With SCAN+rVV10, we obtain for a ScNiGe(010) slab [Pnma] (4.0 Å film) (remark: doubtful: it includes the strain energy of another functional's geometry) a surface energy of 2.00 J/m2. With GGA-PBEsol, we obtain for A15 Cr$_3$Si a density of states within about 0.4 eV of the Fermi level of 0.676 states/eV per atom. With vdW-DF-cx, we obtain for Ge$_{In}$ in Y$_6$In$_2$N [Fm$\bar{3}$m] (1 in 8) (remark: doubtful: it includes the strain energy of another functional's geometry) a substitution energy of -0.13 eV. With r²SCAN, we obtain for Ge substituting for Si (next to 3 Co and 1 Ni) in Hf2CoNiSi2 [R3m] (1 in 8) a substitution energy of 0.16 eV. With HSE06, we obtain for YFe$_2$Ge$_2$ [I4/mmm] (remark: doubtful: the cells may be in different spin or electronic states, so their differences needn't come from the stated change) a density of states within about 0.4 eV of the Fermi level of 0.320 states/eV per atom, a spin polarisation near the Fermi level of -2.03 % and a largest spin moment on one atom of 1.400 μB. Calculations on Ag$_{Cu}$ (site 2 of 2) in Cu$_3$V$_2$O$_8$ [P2$_1$/c] (1 in 6) with GGA-PBEsol (remark: not the ground state; doubtful: the moment doesn't fit the electron count, so bands are partly filled on this k-mesh) yield a density of states within about 0.4 eV of the Fermi level of 0.282 states/eV per atom, a spin polarisation near the Fermi level of -14.84 %, a net spin moment of the cell of 3.859 μB and a largest spin moment on one atom of 0.555 μB. Calculations on Au substituting for Cu (site 4 of 4) in Ag2Cu2Al [P3m1] (6.25% Au) with MS-B86bl yield a density of states within about 0.4 eV of the Fermi level of 0.273 states/eV per atom. Calculations on Au$_{Mo}$ in MoP$_2$ [Cmc2$_1$] (1 in 12) with HSE06 yield a substitution energy of 4.48 eV. With r²SCAN, we obtain for an AgTeF$_6$(110) slab [Fm$\bar{3}$m] (9.1 Å film) a surface energy of 0.21 J/m2. Calculations on a TaNb$_4$Ga$_3$(101) slab [I4/mcm] (6.8 Å film) with GGA-PBEsol yield a surface energy of 2.38 J/m2. With r²SCAN, we obtain for Ru$_3$Co$_2$Cu [Amm2] (remark: doubtful: it includes the strain energy of another functional's geometry) a formation energy of 0.21 eV/atom. With r²SCAN, we obtain for an IrCuAl$_2$(110) slab [Cmme] (8.6 Å film) a work function of 4.79 eV. Calculations on Te$_{S}$ (4-fold site) in MgS$_2$O$_7$ [P$\bar{1}$] (1 in 8) with HSE06 yield a calculated widest gap near the Fermi level of 5.187 eV and a calculated gap between filled and empty levels of 5.187 eV. With PET-OMAD-S (machine-learned potential), we obtain for As$_{Ge}$ (site 1 of 3) in ZrTiNi$_2$Ge$_4$ [P4mm] (1 in 16) a substitution energy of -0.26 eV. Calculations on the (100) surface of BaNi3Ga2 [P-1] (8.2 Å film) with HSEsol yield a work function of 2.85 eV. Calculations on Co$_{Ga}$ (site 2 of 2) in monoclinic Ga$_2$Se$_3$ (1 in 12) with r²SCAN yield a net spin moment of the cell of 2 μB and a largest spin moment on one atom of 2.207 μB.